First-principles data

| Formula | Space group | Case | experimental value | Functional | Remark | Result |
|---|---|---|---|---|---|---|
| tetragonal BeRhCa | P4/nmm | - | - | linear response in r2SCAN | - | electron-phonon coupling λ 0.20 |
| ThB2O5 | C2/c | - | - | DFT-r2SCAN | - | net moment 0.0 μB/atom |
| trigonal Ta2BaO6 | P-31m | - | - | r2SCANh | without LO-TO splitting | top optical phonon 787 cm-1 |
| monoclinic AlAgSeS | Cc | - | - | HSE06+D3 | - | theoretical band gap 2.8 eV |
| triclinic WHg3O6 | P-1 | - | - | an optimally tuned hybrid (PBE-based, with a spin-orbit correction) | - | theoretical excess of the least direct gap over the band gap, by the optimally tuned hybrid 0.35 eV |
| monoclinic MoZnO4 | P2/c | - | band gap = 3.22 eV (wolframite) | DFT-HSE06 | - | theoretical band gap 3.6 eV |
| trigonal MnBaTeO6 | P-31c | (10-12) facet | - | DFT-r2SCAN | - | ionization energy 5.6 eV |
| PbSnTeSe | R3m | - | - | HSE06+D3 | - | static permittivity 289 |
| hexagonal Au3Sc5 | P6_3/mcm | - | - | r2SCAN+rVV10 | - | density 8.29 g/cm³; energy above competing phases 59 meV/atom; cohesive energy 4.74 eV/atom; states at Fermi level 1.27 per eV per atom |
| monoclinic PbNa4Si2Se6 | C2 | - | - | r2SCAN+rVV10 | - | shear modulus 19 GPa; Young's modulus 48 GPa |
| chalcopyrite CdSiAs2 | - | - | - | Boltzmann equation in r2SCAN+rVV10 | - | share of the lattice thermal conductivity that is tunnelling between modes at 300 K by the Boltzmann equation in r2SCAN 1.52 %; ratio of the best direction's lattice thermal conductivity to the worst's at 300 K by the Boltzmann equation in r2SCAN 1.14; lattice thermal conductivity in its worst direction at 300 K by the Boltzmann equation in r2SCAN 6.92 W/(m K); mean width of the phonons, as a share of their frequency, at 300 K by the Boltzmann equation in r2SCAN 1.02 %; mean lattice thermal conductivity in r2SCAN with dispersion forces at 300 K 7.5 W/(m K) |
| beta-Lu2Si2O7 | - | - | - | an optimally tuned hybrid (PBE-based) | - | tuned share of exact exchange at short range 33.5 %; spread of the Wannier function that it's tuned on 0.93 Å² |
| tetragonal ZnHgTe2 | P-4m2 | - | - | strained cells' levels (r2SCAN, without spin-orbit coupling) | - | electrons' deformation potential 6.5 eV |
| tetragonal BeZn3S4 | I-42m | temperature: 600, bands: hse06, carriers: electrons, doping: 19 | - | strained cells' stresses (r2SCAN+rVV10) | - | longitudinal modulus, as AMSET was given it 141 GPa |
| orthorhombic SiO2 | P2_12_12_1 | - | - | DFT-r2SCAN | - | net moment 0.0 μB/atom |
| tetragonal InZn2AgTe4 | I-42m | - | - | DFT-HSE06 | - | volume 32 Å³/atom |